Computed values

Calculations on an In atom (neighbours O at 2.09, 2.11, 2.13 and 2.58 Å; H at 1.88 Å; nearest metal In at 3.37 Å; 1.88 Å from the defect) at an O vacancy holding one H (charge +1; as H on metal; the missing O was bonded to 3 In; nearest metals In at 2.0 Å, In at 2.1 Å, In at 2.8 Å, In at 3.3 Å and In at 3.7 Å) in amorphous In-Zn mixed oxide with a molar In-to-Zn ratio of 2:1 with r²SCAN ΔSCF (remark: not checked against measurements; a learned potential made the glass; without the cell's charged background, about 0.2 eV higher per unit of positive charge) yield a core-level In 3d binding-energy shift (relative to its element's mean in the defect-free film) of 0.51 eV.
With PBEsol, we obtain for a vacancy (VCo) in fcc Co (remark: the same calculation in RPBE missed its lab check) a relaxation volume of -3.3 Å³, a slope of the formation energy with tensile biaxial strain in the (111) plane of 73 meV/% and a slope of the formation energy with tensile strain under uniaxial stress along [100] of 13 meV/%.
With rev-vdW-DF2, we obtain for the cross-layer O_SV_S complex in suspended monolayer 2H-MoS2 a most stable charge with Fermi level in mid gap of 0.00 e.
With r²SCAN with semicore states, we obtain for an O atom (bonded to 2 In and 1 Ga at 1.84 to 2.16 Å) in low-density a-InGaZnO4 model with ρ = 4.75 g·cm⁻³ (defect-free quenched configuration #3) (remark: such values missed their lab check; a learned potential made the glass) a quadrupole coupling C_Q of ¹⁷O of 5.93 MHz.
With r2SCAN, we obtain for an O atom (bonded to 2 In and 2 Zn; 3.01 Å from the defect) at interstitial H (charge +1; as a hydroxyl; nearest metals Zn at 2.4 Å, Zn at 2.6 Å, Zn at 2.6 Å, Zn at 2.6 Å and Zn at 2.7 Å) in amorphous In-Zn mixed oxide with a molar In-to-Zn ratio of 1:2 (remark: not checked against measurements; a learned potential made the glass; the structure isn't a minimum in HSE06; without the cell's charged background, about 0.2 eV higher per unit of positive charge; with the core hole its sign may differ) an initial-state O 1s binding-energy shift (relative to its element's mean in the defect-free film) of 0.09 eV and an initial-state O 1s binding-energy shift (relative to the same atom without the defect) of -0.16 eV.
Calculations on MoO2F2(a) → MoOF2(a) + O(a) on the Mo(110) surface with a preadsorbed boron density of 23.2 atoms/nm² (surface cell area 1.12 nm²) with r²SCAN+rVV10//rev-vdW-DF2 (remark: the same calculation in rev-vdW-DF2 missed its lab check on clean surfaces' barriers; the clean surface was searched harder than the layer) yield an energy of the transition state less that on the clean surface, both relative to the gas of 3.12 eV.
With r²SCAN+rVV10, we obtain for a surface Ta atom (bonded to 5 N, and to N of the adsorbate; 0.6 Å below the adsorbate-free surface's top heavy atom) beside intact adsorbed SiMe3(NHSiMe3) on bare cubic TaN(100), distorted (coverage 0.65 per nm²) (remark: the thin slab distorts; the surface is metastable, as it has a lower form; at best metastable, as a reacted form is lower) a shortest bond length Ta-N of 2.17 Å, a longest bond length Ta-N of 2.34 Å and a bond length Ta-N (to the adsorbate) of 2.50 Å.
With HSE06, we obtain for V_O near the a-Al2O3/a-InGaZnO4 interface (mixed Ga/In/Zn coordination (2/1/1), 6.6 Å inside a-InGaZnO4 from interface 2, E_F at the top of the a-InGaZnO4 valence band, μ set by molecular O2) (remark: one site in one model; includes a wider rearrangement of the stack; not converged with the cell's size; not checked against measurements) a formation energy (charge +1) of 0.71 eV and a formation energy (charge 0) of 2.96 eV.
With HSE06 (relaxed in HSE06), we obtain for interstitial H in non-crystalline In-Ga oxide of metal ratio In:Ga = 1:2 (number of atoms: 180, sample index: 3, Fermi level: CBM, reference: ½H2) (remark: a learned potential made the glass; not checked against measurements) a formation energy at the most stable site (charge +1) of -0.71 eV, a formation energy at the most stable site (charge -1, counting only the hydride at -1) of 0.67 eV and a formation energy at the most stable site (charge -1, as a hydroxyl beside two trapped electrons) of 0.37 eV.
With r²SCAN+rVV10, we obtain for one N atom on free-standing monolayer h-BN with a single B vacancy (where it lands) a distance from the sheet's mid-plane of 0.49 Å, a Bader charge of N of 0.01 e, a magnetic moment in the PAW sphere of N of 0.00 μB, a shortest distance from the guest N to the sheet's N of 1.48 Å, a largest displacement of an atom of the sheet of 0.40 Å and a net spin moment of 0.00 μB.
Calculations on substitutional hydrogen on an oxygen site (H_O) in amorphous In2O3 (q = +1, H bound to 3 In at 1.90/1.92/2.37 Å, closest H···O contact 2.60 Å) with r2SCAN (remark: a learned potential made the glass; this method's wavenumbers just missed their lab check) yield a highest harmonic wavenumber of H of 1541 cm-1 and a Bader charge of H of -0.48 e.
With transition-state theory on optB88-vdW//r²SCAN+rVV10, we obtain for MoCl5 adsorbed on a full inhibitor layer of bis(dimethylamino)dimethylsilane (bound by SiMe2(NMe2)2 → SiC4H12N* + C2H6N*; 1.3 per nm²), less one molecule per cell, on bare W(110) surface (1.48 nm² supercell) (remark: not checked against measurements; with estimated vibrations) a Arrhenius activation energy of molecular desorption (400 °C) of 5.90 eV, a log10 of the rate constant of molecular desorption in s⁻¹ (250 °C) of -38.2, a log10 of the rate constant of molecular desorption in s⁻¹ (400 °C) of -25.5 and a log10 of the rate constant of molecular desorption in s⁻¹ (550 °C) of -17.5.
Calculations on a Si dangling bond with three C neighbors and an added H atom near the polar 4H-SiC/SiO2 interface in model 3 (0.7 Å deep in 4H-SiC, interface 1, Si-face (0001) 4H-SiC/SiO2) with HSE06 (remark: one site in one model; a lower structure may be missing; this method missed its lab check) yield a binding energy (positive if bound) relative to a free H atom (charge 0 before and after) of 3.87 eV, a binding energy (positive if bound) relative to a free H atom (Fermi level at the VBM of 4H-SiC) of 2.33 eV, a binding energy (positive if bound) relative to a free H atom (Fermi level at mid-gap of 4H-SiC) of 3.87 eV and a binding energy (positive if bound) relative to a free H atom (Fermi level at the CBM of 4H-SiC) of 3.57 eV.
Calculations on an O atom (bonded to 1 Ga and 2 Zn; 3.69 Å from the defect) at interstitial H (charge -1; as a hydroxyl; nearest metals Zn at 2.4 Å, Zn at 2.4 Å, Zn at 2.6 Å, Zn at 2.7 Å and In at 2.7 Å) in amorphous In-Ga-Zn oxide (In:Ga:Zn = 1:3:6) with r2SCAN (remark: such values missed their lab check; a learned potential made the glass; it may ionize in a larger cell; metals trap two of the electrons, and in HSE06 such forms are almost never as stable as charge +1) yield a quadrupole coupling C_Q of ¹⁷O of 3.38 MHz and a field-gradient asymmetry η of 0.81.
With DD-PBE0 on HSE06 geometries, we obtain for the C–Cu complex (C_Si–Cu_i) in alpha-quartz SiO2 (P3_221, no. 154) (charge 0, spin 1/2, about C2 symmetry, nucleus: Si with 4 O at 1.58 to 1.63 Å, 3.09 Å from the atom with the most spin, mean of 2 alike) a net spin on the atom (in its Voronoi cell) of 0.002 electrons.
With ωB97M-V/SMD//B3LYP-D4 with no outer waters, we obtain for Zr(OH)3(H2O)3⁺ (aq) (distorted octahedral singlet complex) a lowest Wiberg bond order from Zr to hydroxide of 0.90, a highest Wiberg bond order from Zr to hydroxide of 0.91 and a Wiberg bond order from Zr to water of 0.30.